r2SCAN+rVV10 run on Si0.5Ge0.5(100), with OH on each dimer's Si and H on its Ge, on alternate sides of the row, reaction BuSH → SBu* + H* (by S-H scission, opening one of the surface's Si-Ge bonds; BuSH = butanethiol), 1.22 nm² supercell (remark: one random arrangement of the alloy) finished: dTS(H–Ge) of the bond formed in the reaction = 2.51 Å, dTS(S–Si) of the bond formed in the reaction = 2.30 Å, dTS(S–H) of the bond cleaved in the reaction = 1.37 Å, dTS(Ge–Si) of the bond cleaved in the reaction = 3.76 Å, lower limit of the transition-state imaginary frequency = 125 1/cm, ZPE(TS) − ZPE(separated reactants) = 0.01 eV
r2SCAN+rVV10 run on otherwise H-terminated Si(001)-2×1, band of the symmetric Si-B stretch of BH2 bonded to two Si (mixed with the motion of the slab's own bonds; one mode per cell) at the reacting site after the step B2H6(g) → BH3* + BH3(g) (at the two atoms of one dimer (bare Si and bare Si)), cell area 2.4 nm² (remark: not checked against measurements; this method's intensities are noisy on Si and Ge, and weak ones by twofold or more; the product may have lower forms) finished: absolute IR intensity A per cell (E-field perpendicular to the surface) = 0.1 km/mol
transition-state theory on ωB97M-V//r2SCAN+rVV10 run on NH2/NH-terminated amorphous Si3N4 (4.3 NH2/nm², 4.3 NH/nm²), reaction Hf(NMe2)4 → HfC8H24N4* (in which the surface's N-Si bond parts; Hf(NMe2)4 = tetrakis(dimethylamido)hafnium), A = 1.16 nm², P = 10 Pa (remark: r2SCAN+rVV10 missed its lab check on sticking probabilities; its edge-sharing tetrahedra may be unusually reactive; one patch of a glass that a learned potential made; other bonds change too; the adsorbed molecule has a nearly broken bond; the slab has a lower form; with estimated vibrations) finished: log10(r_net / s⁻¹) per site at 150 °C, competing reactions neglected = -6.7, log10(r_net / s⁻¹) per site at 250 °C, competing reactions neglected = -6.7, log10(r_net / s⁻¹) per site at 350 °C, competing reactions neglected = -6.7, log10(r_net / s⁻¹) per site at 450 °C, competing reactions neglected = -6.7
r2SCAN+rVV10 run on hydroxylated α-cristobalite SiO2(101) (4.9 OH/nm², single silanols), etch step (*O)3Ti(OH) + HF(g) → (*O)3TiF + H2O(g) (HF replacing OH; Ti in place of the reacting Si atom), 1.63 nm² surface cell (remark: this method missed its lab check on barriers; a higher saddle may lie on the way; the saddle covers only a later part of the step; the saddle covers only part of the step) finished: reverse barrier from the adsorbed products = 0.16 eV
PBE0-D3(BJ)//ωB97X-D3(BJ) run on the gas-phase dissociative electron attachment e⁻ + GaH3(NHMe2) → GaH3⁻ + HNMe2 (remark: not checked against measurements) finished: thermochemical onset at 0 K = 0.69 eV
HSE06 run on wurtzite AlN, C at the N position, charge +2, spin 1/2, about Cs symmetry, nucleus: C with 1 N at 1.59 Å and 4 Al at 1.95 to 2.30 Å, part of the defect and with the most spin (remark: this charge is never the stable one; the ground state is unsure) finished: ¹³C hyperfine A-tensor eigenvalue closest to zero = -8.95 MHz, principal ¹³C hyperfine coupling constant of intermediate magnitude = -9.80 MHz, ¹³C hyperfine tensor eigenvalue with the largest absolute value = 158 MHz, core polarisation term of the ¹³C isotropic HFCC = -63.5 MHz
RPBE//rev-vdW-DF2 run on reaction Ni(dmap)2* → Ni(dmap)* + dmap* on Ni(111), dmap: 1-dimethylamino-2-propoxide (remark: DFT didn't follow the whole path; the reactant is unbound in this method, so this means little) finished: energy barrier for the surface reaction from the adsorbed initial state = 0.77 eV
HSE06 (partly with r2SCAN force constants) + T-matrix and Boltzmann transport run on 4H-SiC, Br at the C position, 4H, hexagonal carbon site, +3 charge state, defect density 1e20 cm⁻³, electron-phonon scattering neglected (remark: the same calculation in r2SCAN missed its lab check on dopants that give free carriers; the defect's scattering is probably a little low; from a small supercell, whose images affect the defect strongly) finished: ⟨τph-def⁻¹⟩ at 2 THz = 0.70 ns⁻¹, ⟨τph-def⁻¹⟩ at 3 THz = 5.7 ns⁻¹, ⟨τph-def⁻¹⟩ at 4 THz = 54 ns⁻¹, ⟨τph-def⁻¹⟩ at 6 THz = 180 ns⁻¹, ⟨τph-def⁻¹⟩ at 8 THz = 110 ns⁻¹, ⟨τph-def⁻¹⟩ at 12 THz = 100 ns⁻¹
B2GP-PLYP-D3(BJ)//ωB97X-D3(BJ) run on gas-phase dissociative electron attachment e⁻ + (SiMeCl2)2 → CH3SiClSiCl2CH3 + Cl⁻, parent molecule: 1,1,2,2-tetrachloro-1,2-dimethyldisilane (remark: not checked against measurements) finished: thermochemical onset at 0 K = 1.15 eV
a mean-field microkinetic model on optB88-vdW//rev-vdW-DF2 (worse than guessing on published processes) run on TiCl4/Al(CH3)3/H2 thermal ALD process for TiAl on Al-terminated γ-TiAl(110), doses: 10 Pa for 2 s then 100 Pa for 10 s then 100 Pa for 10 s, with 5 s purges (remark: this model missed its lab check; saturation is unsure, as dense layers rebuild the surface; no growth of TiAl, with solid C favoured; that may be false, as this functional puts deposition too far uphill) finished: net areal density of Al atoms added per cycle at 400 °C = 0.00 atoms/nm², net areal density of Ti atoms added per cycle at 400 °C = 0.00 atoms/nm²
r2SCAN+rVV10 run on a free-standing (111) film of 8 cation layers cut from polar orthorhombic (Pca21) ZrO2, polar axis c, with 4 H2O taken up on each face and 1 × (H⁺ taken off on the positive face and H⁺ added on the negative face) per 46 Å² cell (remark: not checked against measurements) finished: CN_eff (cation layer 1 from the polarization's positive face) = 6.9, CN_eff (cation layer 2 from the polarization's positive face) = 6.7, CN_eff (cation layer 3 from the polarization's positive face) = 6.8, CN_eff (cation layer 4 from the polarization's positive face) = 6.8, CN_eff (cation layer 5 from the polarization's positive face) = 6.8, CN_eff (cation layer 6 from the polarization's positive face) = 6.8
PBEsol run on BaTiO3 with the perovskite structure, (111) film clamped to the lattice of SrRuO3, space group R3m, pseudocubic axes a ≤ b ≤ c (remark: not checked against measurements) finished: average a-axis polar displacement of titanium atoms = 0.079 Å, mean Ti polar displacement along the b axis = 0.079 Å, mean Ti polar displacement along the c axis = 0.079 Å
optB88-vdW//r2SCAN+rVV10 run on bare Ru(0001) surface, reaction CF3C2H4SH → C3H4F3S* + H* (by S-H scission), 1.01 nm² supercell (remark: not checked against measurements) finished: ΔE, separated reactants → adsorbed products = -2.82 eV
a mean-field microkinetic model on RPBE//rev-vdW-DF2 (worse than guessing on published processes) run on thermal-mode ALD of Al3Ti, step 1 TiCl4, step 2 Al(CH3)3, step 3 H2, on the Al-terminated Al3Ti(110) growth surface, doses: 10 Pa for 2 s then 100 Pa for 10 s then 100 Pa for 10 s, with 5 s purges (remark: this model missed its lab check; saturation is unsure, as dense layers rebuild the surface; no growth of Al3Ti, with solid TiC favoured; that may be false, as this functional puts deposition too far uphill) finished: net areal density of Al atoms added per cycle at 100 °C = -0.059 atoms/nm², net areal density of Ti atoms added per cycle at 100 °C = -0.020 atoms/nm²
ωB97M-V//ωB97X-D3(BJ) run on gaseous SO3, name: sulfur trioxide finished: oxygen 2p content of the orbital containing the added electron in the relaxed negative ion = 54 %, sulfur 3p content of the orbital containing the added electron in the relaxed negative ion = 19 %, sulfur 3s content of the orbital containing the added electron in the relaxed negative ion = 16 %, fraction of the excess-electron orbital not spanned by the occupied free-atom shells at the anion equilibrium geometry = 11 %, RMS radius of the excess-electron orbital in the relaxed anion = 1.6 Å
r2SCAN+rVV10 run on heterostructure of GaSe-type monolayer GaTe on polar monolayer α-In2Se3, 1×1 on 1×1 cells, the polar layer strained to fit, the polar layer's dipole towards GaSe-type GaTe, which lies on its fourfold side (remark: not checked against measurements) finished: Eb = 15.09 meV/Å^2, vertical separation between the closest atomic planes of neighboring layers = 3.280 Å, electrostatic potential difference (top vacuum minus bottom vacuum) = 1.417 V, electron transfer from the polar layer to GaSe-type GaTe = -1.98 ×10¹² cm⁻²
r2SCAN+rVV10 run on Br-covered Mo(110) at a coverage of 4.8 Br atoms/nm², starting from the clean surface, removal of one surface atom as Mo(g), 0.84 nm² surface cell (remark: not checked against measurements; an upper bound) finished: removal energy at the easiest site found, with any ligands taken from the surface = 7.12 eV
r2SCAN with half a core hole run on amorphous InGaZnO4 (a-InGaZnO4), O atom (neighbours Ga at 1.89 Å (which has 4 O), Ga at 1.92 Å (4 O), In at 2.20 Å (5 O), Zn at 2.20 Å (5 O); 2.54 Å from the defect) at an O vacancy (charge +2; the missing O was bonded to 3 In and 1 Ga; nearest metals Ga at 2.2 Å, In at 2.2 Å, In at 2.3 Å, In at 2.6 Å and Ga at 3.4 Å), broadening of 1 eV, energy axis shifted so the ZnO peak matches experiment (remark: such values missed their lab check; a learned potential made the glass) finished: O K-edge absorption onset at a cross section of 0.25 Mb = 532.30 eV, spectral centroid Ec of the oxygen K-edge absorption in the range 528 to 548 eV = 539.06 eV, oxygen K-edge absorption peak energy (1st of 3 peaks) = 534.8 eV, O K-edge absorption peak energy (2nd of 3 peaks) = 536.5 eV, energy position of peak 3 of 3 in the O K-edge absorption spectrum = 544.8 eV
optB88-vdW//rev-vdW-DF2 run on NH2N adsorbed on Ir(211) (remark: the same calculation in rev-vdW-DF2 missed its lab check) finished: ΔE_form (ref. NH3(g) and H2(g)) = 0.47 eV
PBEsol run on Bi segregated to a substitutional site at the Σ5 (310)[001] STGB in fcc Cu, Bi at one atom per 0.20 nm² of GB, loading along the GB normal at 0 K, no Poisson relaxation, 40-site bicrystal cell, narrowest dimension 3.6 Å, GB separation 12 Å, strain from clean bicrystal length L0, σ > 0 in tension finished: normal stress at 0% strain = -8.3 GPa, normal stress at 3% strain = -2.3 GPa, normal stress at 6% strain = 2.7 GPa, normal stress at 9% strain = 6.6 GPa, normal stress at 12% strain = 9.6 GPa, normal stress at 15% strain = 11.9 GPa
ωB97M-V//ωB97X-D3(BJ) run on the gas-phase dissociation Te(OH)2 → Te(OH) + OH (remark: not checked against measurements) finished: 0 K bond dissociation energy = 2.82 eV
r2SCAN run on Ti in P63/mmc, Mg on Ti's site at the I2 stacking fault on (0001) (remark: this method missed its lab check; this method probably overstates the magnetism) finished: Δγ per 1% of sites (dilute random solution estimate) = -14.0 mJ/m²
rev-vdW-DF2 run on gaseous Mo(C12H18)(CO)3 (C12H18 has SMILES Cc1c(C)c(C)c(C)c(C)c1C), from the crystal with space group Pbca, 8 formula units per primitive cell, hypothetical packing copied from the Cr analogue finished: dipole moment magnitude = 7.92 D, average molybdenum–carbon bond length = 2.239 Å
scalar-relativistic r2SCAN run on free pair of neutral molybdenum and indium atoms, lowest-lying state found, rV(r)/(Z_1Z_2) in atomic units (remark: not checked against measurements) finished: screening function at r = 2.4 Å = -3.08e-05, screening function at r = 2.6 Å = -6.91e-05
r2SCAN run on C54 TiSi2(001) with one adsorbed F atom per cell, 157 Å² surface cell, with a the shortest axis and c the longest (remark: not checked against measurements; the bare face reconstructs in this cell) finished: fraction of reflected electrons with conserved in-plane wavevector = 0.59, share of reflected electrons that change band = 0.36
TASK on r2SCAN geometries run on SiGe (F-43m) with Sb on 0.926% of the Ge sites (2.2×10²⁰ cm⁻³), ordered alloy, periodic array of neutral dopants, at the undoped r2SCAN lattice, no spin-orbit coupling (remark: not checked against measurements) finished: Fermi energy EF above the conduction-band minimum (CBM) = 0.103 eV
harmonic transition-state theory on optB88-vdW//rev-vdW-DF2 run on the reaction CH3CH* → CH2CH* + H* on N/Ti-terminated TiN(100) (remark: the same calculation in rev-vdW-DF2 missed its lab check on barriers) finished: log10 of the forward rate coefficient in s⁻¹ at 200 °C = 2.5, log10 of the forward rate coefficient in s⁻¹ at 300 °C = 4.4, log10 of the forward rate coefficient in s⁻¹ at 400 °C = 5.7, log10(k_rev/s⁻¹) at 300 °C, per site at unit coverages = 4.4
PBEsol (partly with r2SCAN force constants) + T-matrix and Boltzmann transport run on wurtzite ZnO in P63mc, Be at the Zn position, uncharged defects, mean over crystal directions (remark: the same calculation in r2SCAN missed its lab check) finished: critical defect concentration for a 10% drop in κL at 300 K = 4.5e+19 cm⁻³, critical defect concentration for a 50% drop in κL at 300 K = 5.5e+20 cm⁻³
r2SCAN+rVV10 run on non-crystalline ZrSiO4, reaction Zr-O + H2O → Zr-OH + H-O of one molecule with one Zr-O bond, at one 2.23 Å bond picked as typical, with the attacked Zr bonded to 7 O, and the leaving O to 4 Zr at angles of 97°, 109° and 140° to the bond, with the molecule beside it, before it reacts (remark: a learned potential made the glass; other bonds change too) finished: Zr(attacked)–O(leaving) distance = 2.15 Å, r(Zr_attacked–O_molecule) = 4.12 Å, distance of the transferred hydrogen atom from the molecule's oxygen atom = 0.98 Å, leaving O–transferred H separation = 3.19 Å
RPBE//rev-vdW-DF2 run on the reaction Rh(Me-amd)(CO)* → Rh(Me-amd)* + CO* on Al/Rh-terminated RhAl(110), Me-amd: N,N'-dimethylacetamidinate (remark: this method puts whole depositions too far uphill) finished: ΔE of reaction with adsorbates at infinite separation = 0.46 eV
rev-vdW-DF2//r2SCAN+rVV10 run on Ga2O3 bulk in C2/m, etch reaction 1/2 Ga2O3(s) + 3 Hhfac(g) → Ga(hfac)3(g) + 1.5 H2O(g) (remark: only r2SCAN+rVV10 has a lab check's verdict) finished: overall reaction energy, normalised to the number of atoms removed = -0.28 eV
r2SCAN+rVV10 run on ferroelectric o-phase (Pca21) Hf0.5Zr0.5O2 (001) layer between two grounded Mo (110) contacts, 8-cation-plane ordered alloy film, Mo (bcc) strained to match, abrupt contacts, down-polarized single-domain state, P vs. cubic fluorite, top contact with 1/2 added N per terminal cation (remark: not checked against measurements) finished: out-of-plane polarization change ΔPz from cubic fluorite to the film-center structure at zero field = 55.3 μC cm⁻², D (mid-film) = 55.3 μC cm⁻², through-thickness strain in the middle of the film relative to bulk strained to the same in-plane lattice = -0.1 %, avg. out-of-plane polar cation–anion offset (bulk) = 0.29 Å